Relaxed structures from a DFT study of interstitial H near the interface of nitrided SiO2 on Si(110)

They can include metastable forms and reference structures, such as a clean host or a free molecule. Learned potentials proposed many of the starting structures, and made any amorphous part.

A periodic cell (H5N8O68Si155, charge +1), relaxed in r2SCAN:
236
Lattice="10.8886 0 0 0 11.5491 0 -0.726 -0.4287 31.4864" pbc="T T T"
Si 1.339 7.774 0.514
Si 2.553 5.649 0.658
Si 7.764 1.776 0.847
Si 7.974 5.519 0.92
Si 6.683 7.495 0.9
Si 2.823 9.534 0.862
Si 6.553 11.344 0.905
Si 2.364 1.892 1.049
Si 7.969 9.455 1.005
Si 1.263 11.35 0.951
Si 6.521 3.702 1.14
Si 1.098 3.866 1.068
Si 10.792 7.618 2.579
Si 9.336 1.778 2.673
Si 3.847 5.714 2.698
Si 9.366 5.717 2.798
Si 5.314 7.543 2.823
Si 3.803 1.774 2.925
Si 10.617 3.751 2.909
Si 3.974 9.478 2.875
Si 9.371 9.498 2.875
Si 5.232 11.43 2.852
Si 10.745 11.416 2.851
Si 5.115 3.738 2.954
Si 7.993 1.805 4.648
Si 2.494 5.673 4.629
Si 1.147 7.593 4.626
Si 6.629 3.742 4.746
Si 7.99 5.682 4.728
Si 2.526 9.491 4.728
Si 6.638 11.439 4.735
Si 2.502 1.794 4.845
Si 1.16 3.726 4.768
Si 6.631 7.582 4.758
Si 7.99 9.501 4.776
Si 1.167 11.42 4.793
Si 3.897 5.657 6.539
Si 9.334 1.808 6.611
Si 10.692 7.587 6.601
Si 3.908 1.805 6.717
Si 5.269 3.734 6.663
Si 10.693 3.735 6.681
Si 9.339 5.66 6.66
Si 5.247 7.587 6.651
Si 3.888 9.509 6.653
Si 9.331 9.506 6.7
Si 5.266 11.427 6.667
Si 10.685 11.426 6.69
Si 2.515 5.658 8.444
Si 1.166 7.592 8.545
Si 1.159 -0.115 8.607
Si 2.535 1.8 8.627
Si 7.982 1.794 8.554
Si 1.174 3.721 8.592
Si 6.636 3.728 8.571
Si 7.983 5.663 8.592
Si 6.623 7.588 8.568
Si 2.523 9.515 8.571
Si 7.977 9.513 8.62
Si 6.603 11.428 8.612
Si 4.094 5.658 10.175
Si -0.194 -0.119 10.531
Si 9.333 1.803 10.495
Si -0.196 3.738 10.505
Si 5.29 3.677 10.499
Si 9.328 5.66 10.53
Si -0.195 7.579 10.497
Si 5.281 7.642 10.5
Si 3.855 9.516 10.51
Si 5.241 -0.122 10.554
Si 3.868 1.796 10.561
Si 9.33 9.507 10.552
H 2.954 5.637 11.286
Si 7.958 1.791 12.417
Si 6.617 3.727 12.431
Si 6.606 7.591 12.443
Si 1.15 -0.118 12.463
Si 6.594 -0.12 12.491
Si 2.534 1.788 12.51
Si 1.092 3.664 12.472
Si 7.96 5.667 12.457
Si 1.089 7.648 12.483
Si 2.53 9.52 12.46
Si 7.968 9.513 12.488
Si 2.297 5.661 12.737
Si -0.32 3.699 14.337
Si 5.228 3.69 14.322
Si -0.218 -0.118 14.381
Si 9.256 1.758 14.374
Si 3.957 5.659 14.368
Si 9.29 5.666 14.406
Si -0.251 7.609 14.428
Si 5.26 7.627 14.365
Si 3.902 9.548 14.376
Si 9.299 9.534 14.442
Si 5.295 -0.12 14.48
Si 3.872 1.77 14.46
Si 1.094 3.727 16.168
Si 6.576 3.693 16.221
Si 2.472 5.623 16.179
Si 1.261 7.619 16.235
Si 1.063 -0.132 16.348
Si 2.405 1.81 16.329
Si 7.93 1.784 16.322
Si 7.9 5.643 16.319
Si 6.676 7.635 16.25
Si 2.537 9.575 16.275
Si 6.595 -0.168 16.5
Si 8.06 9.524 16.451
Si 3.915 5.643 17.989
Si 5.206 7.571 18.028
Si 5.213 3.717 18.106
Si -0.176 3.777 18.103
Si 9.417 5.709 18.099
Si 9.307 1.877 18.22
Si -0.006 7.507 18.169
Si -0.276 -0.064 18.337
Si 3.727 1.791 18.259
Si 3.78 9.389 18.266
Si 5.064 -0.093 18.367
Si 9.472 9.382 18.41
O 0.943 3.973 19.31
O 6.318 4.026 19.322
H 8.434 1.949 19.425
O 3.188 5.828 19.449
O 5.937 7.462 19.491
O 2.734 8.903 19.456
O 0.713 0.238 19.612
O 9.04 5.949 19.71
N 0.641 7.089 19.775
O 8.611 9.032 19.773
O 5.614 0.415 19.886
N 3.144 1.428 19.914
Si 1.645 1.053 20.647
Si 1.837 8.071 20.552
Si 10.265 6.341 20.749
Si 4.602 1.3 20.856
Si 1.033 3.915 20.94
Si 5.992 4.05 20.924
O 4.944 2.855 21.126
Si 3.431 5.683 21.052
Si 5.902 7.144 21.075
O 0.87 2.341 21.286
N 5.176 5.555 21.342
Si 8.532 8.466 21.304
O 1.089 9.245 21.391
O 2.496 4.421 21.46
O 7.413 7.325 21.542
N -0.247 4.88 21.593
O 7.33 3.573 21.714
N 2.808 7.166 21.706
O 9.828 7.575 21.715
O 1.995 0.115 21.898
O 5.123 8.312 21.89
O 8.288 9.773 22.194
O 4.652 0.661 22.327
O 8.232 0.913 22.34
Si 1.691 10.225 22.524
Si 7.798 2.433 22.804
Si 3.791 8.133 22.796
O 3.059 9.547 23.063
Si 8.032 11.035 23.149
Si 9.999 4.508 23.168
O 9.172 3.103 23.373
O 8.977 5.665 23.643
Si 5.499 0.767 23.706
O 6.466 2.117 23.738
O 0.636 10.426 23.692
O 6.521 11.052 23.744
O 0.48 4.48 24.044
O 4.218 7.565 24.251
O 9.038 10.867 24.393
O 6.747 6.858 24.503
O 4.402 0.685 24.9
Si 8.155 6.175 24.948
Si -0.35 10.628 24.925
Si 5.331 6.977 25.28
Si 0.929 5.194 25.417
O 0.794 6.83 25.379
O 4.832 5.511 25.685
O 9.047 7.318 25.66
O 0.05 0.412 25.755
O 2.394 4.639 25.827
H 7.873 5.055 25.854
O -0.203 9.314 25.867
Si -0.364 7.725 26.142
Si 4.128 -0.075 26.305
O 4.941 10.099 26.283
O -0.24 4.765 26.458
Si 3.834 4.676 26.607
O 5.552 7.729 26.71
O 2.599 11.077 26.716
O 4.641 3.278 26.817
Si -0.44 0.81 27.244
O 8.961 0.167 27.386
Si 5.612 9.177 27.416
O 4.74 0.798 27.512
O -0.453 2.392 27.486
O 7.13 9.692 27.631
O -0.259 7.437 27.733
Si -0.191 3.942 27.829
Si 4.854 2.291 28.085
O 3.583 5.317 28.08
Si 1.884 10.743 28.147
O 0.602 0.154 28.307
Si 8.199 10.661 28.344
O 1.483 9.197 28.4
O 1.263 4.173 28.476
O 9.597 4.55 28.849
O 4.8 9.218 28.848
O 6.217 2.291 28.962
Si 0.703 7.875 28.95
O 9.338 9.717 28.996
O 3.647 2.698 29.064
Si 2.326 5.22 29.107
O 1.782 6.722 29.246
O 2.953 11.054 29.344
O 7.448 -0.014 29.48
O 8.618 2.385 29.784
Si 7.269 1.526 29.959
Si 3.996 10.004 30.032
Si 9.133 3.848 30.225
H 2.749 0.976 30.518
N -0.106 8.019 30.482
Si 9.673 9.337 30.525
Si 3.451 3.106 30.612
N 2.656 4.647 30.693
O 8.07 4.798 30.991
O 3.13 9.051 31.031
O 4.978 10.881 30.967
N 2.663 1.731 31.194
O -0.492 3.549 31.166
H 5.077 7.098 31.183
O 8.284 8.933 31.224
O -0.562 10.658 31.222
O 4.901 3.37 31.259

A periodic cell (H5N8O68Si155, net moment 1 μB), relaxed in r2SCAN:
236
Lattice="10.8886 0 0 0 11.5491 0 -0.726 -0.4287 31.4864" pbc="T T T"
Si 1.327 7.771 0.522
Si 2.544 5.646 0.673
Si 7.753 1.773 0.857
Si 7.964 5.516 0.927
Si 6.673 7.493 0.911
Si 2.812 9.532 0.87
Si 6.543 11.34 0.913
Si 7.961 9.452 1.013
Si 1.251 11.347 0.962
Si 2.352 1.889 1.06
Si 6.507 3.7 1.149
Si 1.086 3.863 1.075
Si 10.783 7.614 2.58
Si 9.327 1.778 2.684
Si 3.833 5.713 2.722
Si 9.353 5.715 2.805
Si 5.302 7.541 2.835
Si 3.79 1.773 2.933
Si 10.609 3.752 2.917
Si 3.962 9.477 2.883
Si 9.36 9.494 2.884
Si 5.22 11.43 2.857
Si 10.733 11.414 2.861
Si 5.105 3.737 2.965
Si 1.14 7.589 4.622
Si 7.982 1.807 4.658
Si 2.492 5.67 4.67
Si 7.978 5.683 4.737
Si 2.513 9.492 4.737
Si 6.625 11.442 4.741
Si 1.149 3.728 4.779
Si 6.616 3.742 4.76
Si 6.615 7.581 4.774
Si 7.972 9.502 4.784
Si 1.151 11.42 4.806
Si 2.491 1.792 4.857
Si 9.316 1.814 6.626
Si 3.88 5.649 6.603
Si 10.672 7.596 6.58
Si 3.896 1.805 6.731
Si 5.257 3.731 6.677
Si 10.681 3.736 6.689
Si 9.325 5.661 6.669
Si 5.232 7.58 6.668
Si 3.883 9.509 6.658
Si 9.311 9.508 6.707
Si 5.26 11.425 6.678
Si 10.667 11.429 6.704
Si 2.52 5.675 8.531
Si 1.177 7.611 8.482
Si 1.157 -0.102 8.613
Si 2.522 1.822 8.645
Si 7.959 1.8 8.57
Si 1.154 3.749 8.601
Si 6.594 3.729 8.602
Si 7.945 5.657 8.589
Si 6.585 7.577 8.597
Si 2.524 9.534 8.578
Si 7.97 9.483 8.638
Si 6.607 11.418 8.623
Si -0.195 -0.144 10.536
Si 9.326 1.778 10.497
Si -0.219 3.718 10.511
Si 5.225 3.745 10.515
Si 9.268 5.619 10.532
Si 3.854 5.673 10.485
H 0.882 6.138 10.493
Si -0.093 7.433 10.5
Si 5.227 7.586 10.515
Si 3.868 9.51 10.518
Si 5.238 -0.122 10.554
Si 3.881 1.81 10.567
Si 9.347 9.471 10.556
Si 7.954 1.79 12.415
Si 1.152 3.742 12.427
Si 6.594 3.717 12.423
Si 2.517 5.679 12.431
Si 6.587 7.592 12.436
Si 1.159 -0.104 12.463
Si 6.605 -0.129 12.486
Si 2.524 1.811 12.495
Si 7.93 5.662 12.469
Si 1.176 7.618 12.51
Si 2.534 9.538 12.462
Si 7.978 9.491 12.486
Si -0.272 3.721 14.293
Si 5.228 3.702 14.327
Si 3.926 5.652 14.313
Si -0.215 -0.114 14.373
Si 3.879 1.775 14.443
Si 9.284 1.782 14.353
Si 9.307 5.667 14.391
Si -0.218 7.601 14.411
Si 5.255 7.605 14.365
Si 3.915 9.543 14.373
Si 9.322 9.523 14.431
Si 5.3 -0.121 14.473
Si 1.109 3.735 16.151
Si 6.589 3.694 16.213
Si 2.496 5.622 16.156
Si 1.276 7.61 16.231
Si 6.683 7.634 16.241
Si 1.072 -0.132 16.339
Si 2.415 1.811 16.316
Si 7.953 1.794 16.304
Si 7.914 5.644 16.307
Si 2.543 9.573 16.268
Si 8.071 9.521 16.436
Si 6.615 -0.161 16.485
Si 3.922 5.642 17.973
Si 5.216 7.568 18.019
Si 5.226 3.72 18.096
Si -0.163 3.778 18.085
Si 9.428 5.707 18.088
Si 3.74 1.79 18.245
Si 9.322 1.878 18.206
Si 0.005 7.504 18.158
Si -0.265 -0.065 18.326
Si 3.791 9.389 18.254
Si 5.081 -0.092 18.353
Si 9.481 9.38 18.395
O 0.95 3.974 19.305
O 6.326 4.021 19.324
H 8.451 1.95 19.414
O 3.199 5.828 19.442
O 5.936 7.468 19.493
O 2.751 8.909 19.46
O 0.719 0.233 19.611
O 9.052 5.945 19.705
N 0.651 7.09 19.773
O 8.622 9.03 19.767
O 5.626 0.412 19.882
N 3.154 1.426 19.907
Si 1.848 8.072 20.544
Si 1.655 1.051 20.637
Si 10.276 6.34 20.74
Si 4.611 1.296 20.846
Si 1.041 3.913 20.93
Si 5.995 4.047 20.919
Si 3.438 5.682 21.041
O 4.953 2.849 21.134
Si 5.909 7.141 21.071
O 0.882 2.34 21.283
N 5.182 5.553 21.343
Si 8.54 8.46 21.292
O 1.098 9.241 21.392
O 2.503 4.422 21.457
O 7.42 7.321 21.538
N -0.237 4.878 21.592
O 7.334 3.574 21.718
N 2.817 7.165 21.701
O 9.834 7.571 21.712
O 2.002 0.115 21.895
O 5.137 8.306 21.903
O 8.292 9.765 22.189
O 4.659 0.655 22.321
O 8.234 0.909 22.334
Si 1.701 10.224 22.519
Si 7.802 2.43 22.799
Si 3.796 8.129 22.792
O 3.068 9.545 23.063
Si 8.035 11.029 23.139
Si 10.003 4.504 23.16
O 9.177 3.098 23.369
O 8.979 5.658 23.642
Si 5.504 0.761 23.698
O 6.472 2.11 23.738
O 0.65 10.426 23.694
O 6.526 11.046 23.742
O 0.478 4.474 24.049
O 4.215 7.561 24.254
O 9.044 10.865 24.382
O 6.743 6.847 24.506
O 4.406 0.679 24.896
Si 8.155 6.168 24.944
Si -0.346 10.626 24.918
Si 5.327 6.973 25.281
Si 0.923 5.189 25.421
O 0.789 6.824 25.384
O 4.824 5.511 25.695
O 9.043 7.313 25.657
O 0.046 0.409 25.755
O 2.388 4.636 25.835
H 7.875 5.048 25.852
O -0.206 9.31 25.861
Si -0.369 7.723 26.142
Si 4.127 -0.077 26.302
O 4.939 10.097 26.286
O -0.246 4.761 26.463
Si 3.826 4.676 26.616
O 5.551 7.727 26.711
O 2.596 11.074 26.712
O 4.635 3.278 26.826
Si -0.444 0.805 27.243
O 8.957 0.162 27.387
Si 5.607 9.174 27.421
O 4.733 0.798 27.509
O -0.458 2.387 27.487
O 7.125 9.689 27.636
O -0.269 7.439 27.734
Si -0.198 3.937 27.835
Si 4.845 2.288 28.093
O 3.574 5.315 28.089
Si 1.882 10.738 28.145
O 0.6 0.15 28.304
Si 8.194 10.66 28.349
O 1.478 9.192 28.395
O 1.256 4.168 28.48
O 9.588 4.543 28.852
O 4.792 9.212 28.851
O 6.206 2.286 28.97
Si 0.693 7.873 28.953
O 9.333 9.717 29
O 3.635 2.693 29.069
Si 2.317 5.215 29.117
O 1.77 6.718 29.243
O 2.95 11.05 29.339
O 7.44 -0.014 29.48
O 8.607 2.382 29.786
Si 7.258 1.523 29.972
Si 3.989 9.999 30.037
Si 9.124 3.844 30.232
H 2.727 0.972 30.519
N -0.115 8.017 30.483
Si 9.664 9.335 30.532
Si 3.438 3.1 30.621
N 2.646 4.643 30.701
O 8.059 4.793 30.994
O 3.115 9.05 31.031
O 4.972 10.876 30.968
N 2.642 1.726 31.194
O -0.498 3.544 31.165
H 5.071 7.099 31.19
O 8.272 8.933 31.224
O -0.57 10.655 31.225
O 4.889 3.358 31.264

A periodic cell (H5N8O68Si155, charge +1), relaxed in r2SCAN:
236
Lattice="10.8886 0 0 0 11.5491 0 -0.726 -0.4287 31.4864" pbc="T T T"
Si 1.339 7.771 0.5
Si 2.555 5.645 0.659
Si 7.767 1.773 0.845
Si 7.971 5.515 0.919
Si 6.682 7.492 0.902
Si 2.823 9.531 0.857
Si 1.262 11.346 0.949
Si 6.555 11.343 0.9
Si 2.362 1.889 1.05
Si 7.968 9.452 1.004
Si 6.52 3.697 1.142
Si 1.099 3.864 1.066
Si 10.787 7.615 2.545
Si 9.338 1.778 2.671
Si 3.849 5.709 2.707
Si 9.364 5.713 2.796
Si 5.314 7.539 2.828
Si 5.236 11.429 2.848
Si 10.744 11.414 2.849
Si 3.803 1.771 2.925
Si 10.619 3.751 2.907
Si 3.978 9.478 2.869
Si 9.37 9.495 2.875
Si 5.117 3.734 2.957
Si 7.997 1.806 4.646
Si 2.502 5.664 4.65
Si 1.161 7.588 4.566
Si 6.628 3.738 4.75
Si 7.989 5.68 4.729
Si 2.528 9.495 4.719
Si 6.642 11.441 4.731
Si 2.503 1.792 4.848
Si 1.159 3.723 4.766
Si 6.629 7.577 4.765
Si 7.988 9.498 4.78
Si 1.163 11.421 4.793
Si 10.673 7.584 6.501
Si 9.32 1.81 6.619
Si 3.904 5.644 6.575
Si 3.912 9.517 6.631
Si 3.901 1.807 6.725
Si 5.278 3.726 6.673
Si 10.691 3.727 6.676
Si 9.336 5.648 6.665
Si 5.25 7.579 6.663
Si 9.327 9.51 6.71
Si 5.276 11.44 6.663
Si 10.678 11.43 6.69
Si 1.384 7.582 8.223
Si 2.577 5.598 8.53
Si 1.145 -0.109 8.609
Si 2.53 1.805 8.645
Si 7.967 1.805 8.566
Si 1.151 3.722 8.592
Si 6.61 3.736 8.604
Si 7.968 5.668 8.596
Si 6.591 7.577 8.601
Si 7.956 9.494 8.627
Si 2.573 9.566 8.568
Si 6.603 11.428 8.617
H 0.351 7.578 9.443
Si -0.193 -0.112 10.548
Si 9.321 1.803 10.503
Si -0.19 3.723 10.525
Si 5.238 3.732 10.518
Si 3.877 5.661 10.498
Si 5.236 7.583 10.52
Si 3.876 9.502 10.53
Si 5.239 -0.121 10.558
Si 3.879 1.804 10.572
Si 9.263 5.598 10.57
Si 9.257 9.569 10.592
Si 10.463 7.586 10.844
Si 7.951 1.796 12.43
Si 1.153 3.716 12.449
Si 6.578 3.708 12.444
Si 2.514 5.644 12.422
Si 1.151 -0.111 12.478
Si 6.572 -0.103 12.512
Si 2.53 1.794 12.509
Si 7.911 5.65 12.503
Si 1.183 7.588 12.535
Si 6.578 7.591 12.45
Si 2.524 9.53 12.462
Si 7.925 9.522 12.537
Si -0.28 3.715 14.309
Si 5.207 3.703 14.34
Si 3.907 5.657 14.322
Si -0.221 -0.115 14.389
Si 9.276 1.778 14.368
Si 9.296 5.658 14.415
Si -0.228 7.59 14.44
Si 5.242 7.605 14.376
Si 3.902 9.542 14.38
Si 9.317 9.523 14.448
Si 5.277 -0.114 14.496
Si 3.86 1.777 14.469
Si 1.094 3.736 16.169
Si 6.573 3.694 16.224
Si 2.483 5.621 16.169
Si 6.674 7.633 16.25
Si 2.397 1.814 16.337
Si 7.939 1.793 16.316
Si 7.9 5.641 16.326
Si 1.269 7.612 16.255
Si 2.535 9.574 16.279
Si 1.062 -0.132 16.355
Si 6.605 -0.164 16.497
Si 8.064 9.518 16.452
Si 3.917 5.642 17.984
Si 5.211 7.568 18.031
Si 5.217 3.719 18.11
Si -0.178 3.779 18.103
Si 9.415 5.709 18.107
Si 9.306 1.879 18.221
Si -0.008 7.506 18.177
Si -0.279 -0.064 18.342
Si 3.73 1.791 18.259
Si 3.785 9.388 18.266
Si 5.07 -0.092 18.365
Si 9.471 9.381 18.415
O 0.943 3.972 19.31
O 6.322 4.024 19.328
H 8.43 1.949 19.424
O 3.189 5.831 19.447
O 5.94 7.465 19.496
O 2.738 8.903 19.457
O 0.713 0.237 19.615
O 9.04 5.95 19.718
N 0.641 7.089 19.782
O 8.611 9.031 19.78
O 5.619 0.416 19.886
N 3.148 1.426 19.915
Si 1.648 1.052 20.648
Si 1.84 8.071 20.553
Si 10.266 6.341 20.755
Si 4.605 1.299 20.855
Si 1.035 3.914 20.939
Si 5.993 4.05 20.928
Si 3.433 5.683 21.049
O 4.946 2.854 21.132
Si 5.904 7.144 21.078
O 0.874 2.341 21.288
N 5.177 5.555 21.345
Si 8.533 8.463 21.31
O 1.092 9.246 21.392
O 2.498 4.421 21.459
O 7.414 7.323 21.549
N -0.245 4.877 21.596
O 7.331 3.574 21.72
N 2.81 7.165 21.707
O 9.829 7.574 21.722
O 2 0.115 21.9
O 5.126 8.311 21.896
O 8.288 9.769 22.201
O 4.656 0.658 22.326
O 8.23 0.91 22.342
Si 1.694 10.225 22.525
Si 7.799 2.431 22.806
Si 3.791 8.132 22.797
O 3.059 9.545 23.068
Si 10.001 4.502 23.169
Si 8.031 11.034 23.152
O 9.174 3.098 23.375
O 8.98 5.659 23.647
Si 5.501 0.767 23.706
O 6.467 2.116 23.742
O 0.636 10.428 23.691
O 6.521 11.051 23.75
O 0.482 4.472 24.047
O 4.217 7.562 24.253
O 9.037 10.868 24.397
O 6.748 6.855 24.504
O 4.401 0.687 24.9
Si 8.157 6.173 24.949
Si -0.349 10.629 24.924
Si 5.332 6.974 25.279
Si 0.93 5.192 25.415
O 0.795 6.827 25.374
O 4.834 5.509 25.688
O 9.048 7.319 25.658
O 0.05 0.412 25.756
O 2.395 4.639 25.83
H 7.874 5.056 25.859
O -0.2 9.314 25.865
Si -0.362 7.725 26.137
Si 4.128 -0.075 26.302
O 4.935 10.096 26.281
O -0.238 4.766 26.459
Si 3.835 4.675 26.607
O 5.552 7.727 26.71
O 2.597 11.082 26.714
O 4.64 3.275 26.817
Si -0.44 0.81 27.244
O 8.96 0.169 27.388
Si 5.61 9.176 27.413
O 4.744 0.794 27.511
O -0.451 2.391 27.488
O 7.127 9.694 27.628
O -0.254 7.434 27.728
Si -0.19 3.942 27.829
Si 4.854 2.287 28.084
O 3.585 5.314 28.082
Si 1.884 10.743 28.144
O 0.6 0.152 28.308
Si 8.196 10.661 28.341
O 1.487 9.196 28.396
O 1.263 4.172 28.479
O 9.598 4.55 28.849
O 4.8 9.217 28.847
Si 0.707 7.873 28.943
O 6.215 2.29 28.964
O 9.334 9.715 28.994
O 3.646 2.693 29.063
Si 2.328 5.218 29.108
O 1.785 6.721 29.247
O 2.951 11.055 29.342
O 7.446 -0.016 29.48
O 8.618 2.383 29.784
Si 7.269 1.525 29.957
Si 3.996 10.004 30.028
Si 9.134 3.846 30.224
H 2.738 0.973 30.513
N -0.105 8.018 30.474
Si 9.672 9.334 30.521
Si 3.449 3.101 30.611
N 2.658 4.644 30.694
O 8.07 4.795 30.992
O 3.13 9.05 31.029
O 4.978 10.881 30.965
N 2.657 1.726 31.191
O -0.492 3.547 31.164
H 5.073 7.096 31.187
O 8.287 8.927 31.227
O -0.563 10.654 31.221
O 4.898 3.36 31.263

A periodic cell (H5N8O68Si155, net moment 1 μB), relaxed in r2SCAN:
236
Lattice="10.8886 0 0 0 11.5491 0 -0.726 -0.4287 31.4864" pbc="T T T"
Si 1.327 7.775 0.525
Si 2.543 5.649 0.675
Si 7.753 1.777 0.856
Si 7.964 5.518 0.927
Si 6.675 7.495 0.909
Si 2.812 9.535 0.87
Si 6.542 11.343 0.912
Si 7.961 9.455 1.013
Si 1.25 11.35 0.962
Si 2.35 1.892 1.059
Si 1.084 3.866 1.075
Si 6.508 3.703 1.151
Si 10.781 7.618 2.587
Si 9.325 1.781 2.685
Si 3.832 5.716 2.723
Si 9.351 5.718 2.806
Si 5.305 7.541 2.833
Si 3.789 1.777 2.931
Si 10.608 3.755 2.918
Si 3.966 9.476 2.88
Si 9.358 9.498 2.884
Si 5.217 11.434 2.854
Si 10.732 11.417 2.861
Si 5.104 3.74 2.967
Si 1.134 7.594 4.634
Si 7.981 1.808 4.659
Si 2.489 5.676 4.672
Si 7.975 5.684 4.738
Si 2.521 9.487 4.734
Si 6.619 11.446 4.738
Si 1.152 3.731 4.777
Si 6.611 3.747 4.766
Si 6.613 7.582 4.773
Si 7.965 9.509 4.779
Si 1.164 11.414 4.797
Si 2.491 1.795 4.855
Si 9.349 1.798 6.603
Si 3.873 5.664 6.612
Si 10.651 7.607 6.585
Si 3.899 1.807 6.726
Si 5.251 3.74 6.688
Si 10.685 3.738 6.686
Si 9.324 5.662 6.667
Si 5.232 7.587 6.67
Si 3.877 9.511 6.663
Si 9.299 9.518 6.699
Si 5.254 11.427 6.673
Si 10.686 11.417 6.691
Si 8.004 1.774 8.542
Si 2.45 5.704 8.496
Si 1.112 7.62 8.526
Si 1.161 -0.108 8.612
Si 2.529 1.818 8.637
Si 1.161 3.736 8.597
Si 6.673 3.698 8.553
Si 7.973 5.662 8.604
Si 6.594 7.571 8.593
Si 2.515 9.516 8.584
Si 7.954 9.499 8.63
Si 6.601 11.426 8.613
Si -0.193 -0.12 10.536
Si 9.339 1.801 10.497
Si 5.495 3.396 10.518
Si -0.197 3.732 10.51
H 4.556 4.707 10.507
Si 9.332 5.663 10.531
Si 3.597 6.03 10.48
Si -0.205 7.595 10.504
Si 5.247 7.649 10.513
Si 3.867 9.525 10.516
Si 5.245 -0.132 10.554
Si 3.87 1.749 10.569
Si 9.318 9.512 10.554
Si 8.003 1.762 12.444
Si 1.158 3.728 12.429
Si 6.597 7.585 12.437
Si 1.162 -0.111 12.465
Si 6.602 -0.121 12.494
Si 2.53 1.805 12.505
Si 6.679 3.684 12.476
Si 2.45 5.706 12.462
Si 7.961 5.666 12.453
Si 1.113 7.625 12.468
Si 2.526 9.519 12.453
Si 7.965 9.505 12.492
Si -0.268 3.721 14.294
Si 5.223 3.709 14.315
Si 3.921 5.665 14.299
Si -0.196 -0.129 14.39
Si 3.883 1.777 14.448
Si 9.319 1.763 14.378
Si 9.308 5.668 14.392
Si -0.234 7.61 14.406
Si 5.256 7.611 14.359
Si 3.91 9.543 14.364
Si 9.314 9.53 14.439
Si 5.296 -0.12 14.476
Si 1.112 3.738 16.151
Si 6.583 3.698 16.208
Si 2.497 5.626 16.152
Si 1.271 7.614 16.221
Si 6.683 7.635 16.238
Si 1.088 -0.139 16.349
Si 2.415 1.814 16.319
Si 7.951 1.794 16.304
Si 7.912 5.644 16.305
Si 2.554 9.566 16.269
Si 8.066 9.526 16.439
Si 6.61 -0.158 16.487
Si 3.924 5.645 17.97
Si 5.222 7.568 18.02
Si 5.224 3.721 18.095
Si -0.163 3.781 18.084
Si 9.427 5.71 18.087
Si 3.738 1.793 18.248
Si 9.322 1.88 18.206
Si 0.004 7.508 18.152
Si -0.263 -0.064 18.326
Si 3.798 9.388 18.256
Si 5.079 -0.089 18.355
Si 9.479 9.382 18.394
O 0.949 3.976 19.303
O 6.325 4.022 19.321
H 8.459 1.952 19.421
O 3.199 5.831 19.439
O 5.949 7.463 19.49
O 2.752 8.912 19.457
O 0.713 0.237 19.617
O 9.052 5.949 19.703
N 0.651 7.094 19.768
O 8.622 9.032 19.767
O 5.623 0.415 19.884
N 3.151 1.428 19.91
Si 1.847 8.076 20.54
Si 1.652 1.055 20.641
Si 10.276 6.345 20.737
Si 4.608 1.299 20.847
Si 1.041 3.917 20.929
Si 5.995 4.049 20.917
Si 3.439 5.686 21.038
O 4.951 2.852 21.134
Si 5.912 7.142 21.069
O 0.881 2.346 21.285
N 5.183 5.555 21.34
Si 8.541 8.463 21.292
O 1.098 9.245 21.389
O 2.503 4.426 21.454
O 7.422 7.324 21.542
N -0.237 4.883 21.59
O 7.334 3.576 21.715
N 2.817 7.168 21.698
O 9.836 7.575 21.71
O 1.997 0.12 21.9
O 5.137 8.308 21.895
O 8.292 9.769 22.187
O 4.657 0.659 22.322
O 8.234 0.912 22.333
Si 1.701 10.226 22.518
Si 7.802 2.433 22.797
Si 3.797 8.132 22.786
O 3.071 9.549 23.057
Si 8.036 11.033 23.138
Si 10.003 4.509 23.158
O 9.177 3.103 23.367
O 8.979 5.663 23.641
Si 5.504 0.765 23.698
O 6.473 2.114 23.737
O 0.653 10.42 23.697
O 6.527 11.05 23.741
O 0.478 4.479 24.048
O 4.217 7.566 24.249
O 9.045 10.867 24.38
O 6.743 6.849 24.505
O 4.407 0.683 24.896
Si 8.155 6.169 24.944
Si -0.346 10.626 24.918
Si 5.326 6.977 25.279
Si 0.922 5.192 25.421
O 0.788 6.828 25.386
O 4.821 5.516 25.693
O 9.042 7.313 25.661
O 0.047 0.41 25.753
O 2.387 4.638 25.835
H 7.874 5.048 25.849
O -0.21 9.312 25.864
Si -0.371 7.724 26.145
Si 4.127 -0.073 26.302
O 4.942 10.103 26.286
O -0.247 4.763 26.462
Si 3.825 4.68 26.616
O 5.55 7.731 26.708
O 2.597 11.074 26.71
O 4.635 3.283 26.826
Si -0.443 0.807 27.242
O 8.958 0.164 27.385
Si 5.608 9.177 27.42
O 4.73 0.803 27.51
O -0.456 2.389 27.485
O 7.127 9.69 27.636
O -0.27 7.44 27.736
Si -0.198 3.939 27.834
Si 4.844 2.292 28.093
O 3.573 5.319 28.089
Si 1.883 10.739 28.144
O 0.601 0.152 28.303
Si 8.195 10.663 28.348
O 1.477 9.195 28.396
O 1.255 4.172 28.48
O 9.587 4.545 28.85
O 4.793 9.214 28.849
O 6.206 2.289 28.969
Si 0.693 7.876 28.955
O 9.334 9.72 29
O 3.636 2.699 29.069
Si 2.316 5.219 29.118
O 1.77 6.721 29.245
O 2.951 11.052 29.337
O 7.44 -0.011 29.478
O 8.608 2.384 29.785
Si 7.259 1.526 29.971
Si 3.989 10.002 30.036
Si 9.124 3.846 30.231
H 2.725 0.975 30.517
N -0.116 8.02 30.485
Si 9.664 9.338 30.532
Si 3.437 3.104 30.622
N 2.645 4.647 30.702
O 8.059 4.794 30.993
O 3.114 9.053 31.03
O 4.973 10.879 30.966
N 2.64 1.73 31.193
O -0.497 3.548 31.163
H 5.071 7.101 31.189
O 8.271 8.938 31.223
O -0.569 10.659 31.223
O 4.887 3.361 31.267
